compound  system  theory  remark  ⁷¹Ga quadrupolar coupling constant C_Q [MHz]  electric field gradient asymmetry parameter
amorphous InGaZnO4 of low density (4.75 g/cm³)  Ga atom (bonded to 4 O at 1.81 to 1.89 Å), defect-free, quenched sample 1  DFT (r2SCAN)  such values missed their lab check; a learned potential made the glass  -15.0  0.77